Task: estimate the PBEsol result for InGa2P3 (Cm).
Answer: shortest distance from Ga to its first shell of neighbours 2.347 Å and longest distance from Ga to its first shell of neighbours 2.397 Å

Task: estimate the PBEsol result for a two-dimensional (2D) nanosheet of In3GaS4 (remark: doubtful).
Answer: shortest distance from Ga to its first shell of neighbours 2.352 Å

Q: What does PBE give for InGaAlN3 (Cc, #9)?
A: The shortest distance from Ga to its first shell of neighbours is 1.973 Å and the longest distance from Ga to its first shell of neighbours is 1.984 Å.

Task: estimate the LDA result for GaAlSb2 (Cm).
Answer: shortest distance from Ga to its first shell of neighbours 2.618 Å and longest distance from Ga to its first shell of neighbours 2.636 Å

Task: estimate the PBE result for Zn2GaAl3O8 (Cm).
Answer: shortest distance from Ga to its first shell of neighbours 1.834 Å and longest distance from Ga to its first shell of neighbours 2.070 Å

Q: What does PBEsol give for YGaAl4N6 (Cm, #8)?
A: The shortest distance from Ga to its first shell of neighbours is 1.922 Å and the longest distance from Ga to its first shell of neighbours is 2.007 Å.

Q: What does PBE give for Ga2Al2SbAs3 (Cm)?
A: The shortest distance from Ga to its first shell of neighbours is 2.469 Å and the longest distance from Ga to its first shell of neighbours is 2.642 Å.

Q: What does PBEsol give for InGa5P3As3 (Pm)?
A: The shortest distance from Ga to its first shell of neighbours is 2.326 Å and the longest distance from Ga to its first shell of neighbours is 2.476 Å.

Task: estimate the r2SCAN result for Ga6AsSb5 (Cm, #8).
Answer: shortest distance from Ga to its first shell of neighbours 2.489 Å and longest distance from Ga to its first shell of neighbours 2.677 Å

Q: What does PBE give for InGa3Al2N6 (Cm, #8)?
A: The shortest distance from Ga to its first shell of neighbours is 1.931 Å and the longest distance from Ga to its first shell of neighbours is 2.025 Å.

Q: What does PBEsol give for GaAlN2 (Pm, #6)?
A: The shortest distance from Ga to its first shell of neighbours is 1.934 Å and the longest distance from Ga to its first shell of neighbours is 1.959 Å.

Q: What does r2SCAN give for Cu2InGaO4 (C2/m, #12)?
A: The shortest distance from Ga to its first shell of neighbours is 1.980 Å and the longest distance from Ga to its first shell of neighbours is 2.035 Å.

Q: What does PBE give for InGa3O6 (Cm)?
A: The shortest distance from Ga to its first shell of neighbours is 1.844 Å and the longest distance from Ga to its first shell of neighbours is 2.147 Å.

Task: estimate the PBEsol result for Sc2InGaAl2N6 (C2, #5).
Answer: shortest distance from Ga to its first shell of neighbours 2.076 Å and longest distance from Ga to its first shell of neighbours 2.314 Å

Q: What does PBEsol give for Al2Ga2P3As (Pm, #6)?
A: The shortest distance from Ga to its first shell of neighbours is 2.364 Å and the longest distance from Ga to its first shell of neighbours is 2.445 Å.

Task: estimate the PBE result for BeGa2O4 (P2_1/m, #11).
Answer: shortest distance from Ga to its first shell of neighbours 1.824 Å and longest distance from Ga to its first shell of neighbours 1.900 Å

Q: What does PBEsol give for InGaAl2N4 (Cm, #8)?
A: The shortest distance from Ga to its first shell of neighbours is 1.923 Å and the longest distance from Ga to its first shell of neighbours is 1.998 Å.

Task: estimate the PBEsol result for Ga4As3P (Cm, #8).
Answer: shortest distance from Ga to its first shell of neighbours 2.373 Å and longest distance from Ga to its first shell of neighbours 2.458 Å

Task: estimate the PBEsol result for Ga4Al4N7P (Cm, #8).
Answer: shortest distance from Ga to its first shell of neighbours 1.952 Å and longest distance from Ga to its first shell of neighbours 2.186 Å

Task: estimate the PBE result for In4GaAl3N8 (Cm, #8).
Answer: shortest distance from Ga to its first shell of neighbours 1.978 Å and longest distance from Ga to its first shell of neighbours 2.118 Å

Q: What does PBEsol give for In4GaAlP6 (Cm, #8)?
A: The shortest distance from Ga to its first shell of neighbours is 2.393 Å and the longest distance from Ga to its first shell of neighbours is 2.398 Å.

Task: estimate the PBEsol result for Li2SrGa2 (I4/mmm) (+2% biaxial strain in the (001) plane) (remark: doubtful).
Answer: shortest distance from Ga to its first shell of neighbours 2.411 Å

Task: estimate the PBEsol result for Ga2AlN3 (Cm, #8).
Answer: shortest distance from Ga to its first shell of neighbours 1.932 Å and longest distance from Ga to its first shell of neighbours 1.966 Å

Task: estimate the PBEsol result for Cr3GaB4 (Pmmm, #47) (+3.6% biaxial strain in the (001) plane, other dimensions held) (remark: doubtful).
Answer: shortest distance from Ga to its first shell of neighbours 2.263 Å and longest distance from Ga to its first shell of neighbours 2.263 Å